Computed values

- decomposition of the RuI adsorbate to Ru and I adatoms on ruthenium (0001): RPBE//rev-vdW-DF2 (remark: this method puts whole depositions too far uphill; a pose with a barely broken bond is lower) energy change of the surface reaction, each species adsorbed on its own -0.47 eV
- the gas-phase reaction Mo(CO)5 + Si(NH2)4 → MoH(NHSi(NH2)3)(CO)5, second reactant: a molecular model of an amino group; surface modeled: silicon nitride: PW6B95-D3(BJ)//ωB97X-D3(BJ) (remark: not checked against measurements) activation enthalpy at 298 K relative to the separated reactants on the singlet surface 99.9 kJ mol⁻¹
- InGaZnO$_{4}$ in the amorphous phase, Ga atom (bonded to 4 O; 3.65 Å from the defect) at interstitial H (charge -1; as H on metal; nearest metals Zn at 1.7 Å, Zn at 1.8 Å, Ga at 3.0 Å, Ga at 3.0 Å and Zn at 3.2 Å): HSE06 on r²SCAN geometries (remark: such values missed their lab check; a learned potential made the glass; usually not the lowest form at this charge) ⁷¹Ga NMR quadrupolar coupling parameter C_Q -22.1 MHz
- aqueous hydrolysis of the Si-N bond of Si(NH$_{2}$)$_{3}$-NHSiH$_{3}$ (Si3N4 cluster model) assisted by ethylenediamine (EDA), microsolvated by 3 extra waters, 1 mol/L etchant, associative route: ωB97M-V/SMD//B3LYP-D4 (remark: this method missed its lab check; probably overstates the barrier, as another protonated group would leave first; ωB97M-V's Si-N barriers are far below those from measured etch rates) gas-phase electronic energy term in the Gibbs free energy barrier ΔG‡ at 25 °C 161.0 kJ mol⁻¹, continuum solvation correction ΔΔG_solv to the free-energy barrier at 25 °C -85.6 kJ mol⁻¹, zero-point component ΔE$_{ZPE}$ of the Gibbs activation energy at 25 °C -9.6 kJ mol⁻¹, thermal contribution to the activation enthalpy (excluding zero-point energy) at 25 °C -3.0 kJ mol⁻¹, entropic contribution (−TΔS‡) to the Gibbs free energy of activation at 25 °C 6.6 kJ mol⁻¹